DFT results

We ran PBEsol on HSE06 geometries on a defect pair of Cu in an interstitial position and Mg incorporated on the Hf sublattice (Cu(i)–Mg(Hf)) in monoclinic HfO2 (P2_1/c) (charge 0, spin 1/2, about C1 symmetry, nucleus: O with 1 Cu at 1.90 Å, 2 Hf at 2.08 to 2.16 Å and 1 Mg at 2.27 Å, 1.9 Å from the atom with the most spin) and found that its Fermi contact hyperfine coupling a_iso of ¹⁷O is -28.2 MHz, its anisotropic ¹⁷O hyperfine coupling constant b (A∥ = a + 2b) is -19.2 MHz, its ¹⁷O quadrupolar coupling constant C_Q is -3.95 MHz and its net unpaired spin inside the atomic Voronoi polyhedron is 0.117 electrons. When a defect pair of Si incorporated on the Hf sublattice and C incorporated on the O sublattice (Si(Hf)–C(O)) in ordered Hf0.5Zr0.5O2 (Pc) (polar orthorhombic phase, Hf and Zr in alternate (001) planes, charge -1, spin 1/2, on the O site with 2 Hf and 2 Zr at a mean 2.19 Å, about C1 symmetry, nucleus: O with 2 Zr at 2.12 to 2.26 Å and 2 Hf at 2.15 to 2.29 Å, 2.79 Å from the atom with the most spin) is calculated with r2SCAN on HSE06 geometries (remark: this charge is never the stable one; in a test radical the isotropic part was over 25% off the all-electron value), the Fermi contact hyperfine coupling a_iso of ¹⁷O is -10.9 MHz and the anisotropic ¹⁷O hyperfine coupling constant b (A∥ = a + 2b) is -4.11 MHz. We ran DD-PBE0 on HSE06 geometries on a defect pair of Na in an interstitial position and C incorporated on the Si sublattice (Na(i)–C(Si)) in α-quartz SiO2 (P3_221) (charge 0, spin 1/2, about C1 symmetry, nucleus: O with 1 C at 1.37 Å, 1 Si at 1.65 Å and 1 Na at 2.77 Å, 1.37 Å from the atom with the most spin) and found that its Fermi contact hyperfine coupling a_iso of ¹⁷O is -7.33 MHz, its anisotropic ¹⁷O hyperfine coupling constant b (A∥ = a + 2b) is -16.3 MHz, its ¹⁷O quadrupolar coupling constant C_Q is -9.27 MHz and its net unpaired spin inside the atomic Voronoi polyhedron is 0.081 electrons. We ran HSE06 on Li incorporated on the Mg sublattice (Li(Mg)) in MgO (charge 0, spin 1/2, about C4v symmetry, nucleus: O with 6 Mg at 2.08 to 2.14 Å, 2.94 Å from the atom with the most spin, mean of 4 alike) (remark: HSE06, which gave the structure, may spread the hole too far) and found that its Fermi contact hyperfine coupling a_iso of ¹⁷O is -2.17 MHz, its anisotropic ¹⁷O hyperfine coupling constant b (A∥ = a + 2b) is -6.07 MHz, its ¹⁷O quadrupolar coupling constant C_Q is -0.83 MHz, its quadrupolar asymmetry parameter η_Q is 0.44, its net unpaired spin inside the atomic Voronoi polyhedron is 0.034 electrons and its s-projected spin magnetization within the atom's PAW sphere is 0.001 electrons. When a defect pair of a vacancy on the Al sublattice and Mg incorporated on the Al sublattice (V(Al)–Mg(Al)) in theta-Al2O3 (C2/m) (charge -1, spin 3/2, on the Al site with 4 O at a mean 1.77 Å and the Al site with 6 O at a mean 1.93 Å, about Cs symmetry, nucleus: O with 3 Al at 1.93 to 1.97 Å, 8.94 Å from the atom with the most spin) is calculated with HSE06 (remark: the ground state is unsure), the Fermi contact hyperfine coupling a_iso of ¹⁷O is -19.4 MHz, the anisotropic ¹⁷O hyperfine coupling constant b (A∥ = a + 2b) is -42.1 MHz, the ¹⁷O quadrupolar coupling constant C_Q is -14.3 MHz, the quadrupolar asymmetry parameter η_Q is 0.00, the net unpaired spin inside the atomic Voronoi polyhedron is 0.826 electrons and the s-projected spin magnetization within the atom's PAW sphere is 0.013 electrons. We ran HSE06 on a defect pair of F in an interstitial position and N incorporated on the O sublattice (F(i)–N(O)) in m-ZrO2 (charge -1, spin 1/2, on the O site with 3 Zr at a mean 2.09 Å, about C1 symmetry, nucleus: O with 3 Zr at 2.05 to 2.11 Å, 2.45 Å from the atom with the most spin) (remark: this charge is never the stable one) and found that its Fermi contact hyperfine coupling a_iso of ¹⁷O is -30.6 MHz, its anisotropic ¹⁷O hyperfine coupling constant b (A∥ = a + 2b) is -11.7 MHz, its net unpaired spin inside the atomic Voronoi polyhedron is 0.068 electrons, its s-projected spin magnetization within the atom's PAW sphere is 0.004 electrons and its atomic p spin population ρ_p (PAW sphere) is 0.058 electrons. When a defect pair of Be incorporated on the Ga sublattice and Al incorporated on the Ga sublattice (Be(Ga)–Al(Ga)) in β-Ga2O3 (charge +1, spin 1, on the Ga site with 4 O at a mean 1.84 Å and the Ga site with 6 O at a mean 2.00 Å, about C1 symmetry, nucleus: O with 1 Be at 1.73 Å and 2 Ga at 1.93 to 2.13 Å, 2.67 Å from the atom with the most spin) is calculated with DD-PBE0 on HSE06 geometries, the Fermi contact hyperfine coupling a_iso of ¹⁷O is -33.7 MHz, the anisotropic ¹⁷O hyperfine coupling constant b (A∥ = a + 2b) is -58.8 MHz, the ¹⁷O quadrupolar coupling constant C_Q is -10.4 MHz and the net unpaired spin inside the atomic Voronoi polyhedron is 0.757 electrons. We ran PBEsol on HSE06 geometries on Ge on Y's site next to interstitial O in cubic Y2O3 (Ia-3) (charge +2, spin 1/2, on the Y site with 6 O at a mean 2.28 Å, about C1 symmetry, nucleus: O with 1 O at 1.44 Å, 1 Ge at 1.92 Å and 2 Y at 2.54 to 2.68 Å, part of the defect, 2.58 Å from the atom with the most spin) and found that its Fermi contact hyperfine coupling a_iso of ¹⁷O is -11.1 MHz, its anisotropic ¹⁷O hyperfine coupling constant b (A∥ = a + 2b) is -22.6 MHz, its ¹⁷O quadrupolar coupling constant C_Q is -15.6 MHz and its net unpaired spin inside the atomic Voronoi polyhedron is 0.128 electrons. When Fe incorporated on the La sublattice (Fe(La)) in hexagonal La2O3 (P-3m1) (charge +3, spin 2, about C1 symmetry, nucleus: O with 5 La at 2.61 to 2.81 Å and 4 O at 2.87 to 2.95 Å, 3.43 Å from the atom with the most spin) is calculated with HSE06 (remark: this charge is never the stable one; a lower, rearranged state exists), the Fermi contact hyperfine coupling a_iso of ¹⁷O is -10.4 MHz, the anisotropic ¹⁷O hyperfine coupling constant b (A∥ = a + 2b) is -32.3 MHz, the ¹⁷O quadrupolar coupling constant C_Q is -16.0 MHz, the quadrupolar asymmetry parameter η_Q is 0.00, the net unpaired spin inside the atomic Voronoi polyhedron is 0.907 electrons and the s-projected spin magnetization within the atom's PAW sphere is 0.012 electrons. We ran HSE06 on a defect pair of P incorporated on the Si sublattice and N incorporated on the O sublattice (P(Si)–N(O)) in ZrSiO4 (I4_1/amd) (charge -1, spin 1/2, about C1 symmetry, nucleus: O with 1 Si at 1.61 Å and 2 Zr at 2.19 to 2.22 Å, 2.22 Å from the atom with the most spin) (remark: this charge is never the stable one) and found that its Fermi contact hyperfine coupling a_iso of ¹⁷O is 6.31 MHz, its anisotropic ¹⁷O hyperfine coupling constant b (A∥ = a + 2b) is -1.71 MHz, its net unpaired spin inside the atomic Voronoi polyhedron is 0.040 electrons, its s-projected spin magnetization within the atom's PAW sphere is -0.001 electrons and its atomic p spin population ρ_p (PAW sphere) is 0.001 electrons. When Mg incorporated on the Ge sublattice (Mg(Ge)) in alpha-quartz GeO2 (charge +2, spin 2, about C1 symmetry, nucleus: O with 1 Ge at 1.80 Å, with the most spin) is calculated with DD-PBE0 on HSE06 geometries (remark: a lower, rearranged state exists; the ground state is unsure), the Fermi contact hyperfine coupling a_iso of ¹⁷O is -17.7 MHz, the anisotropic ¹⁷O hyperfine coupling constant b (A∥ = a + 2b) is -33.7 MHz, the ¹⁷O quadrupolar coupling constant C_Q is -14.8 MHz and the net unpaired spin inside the atomic Voronoi polyhedron is 1.028 electrons.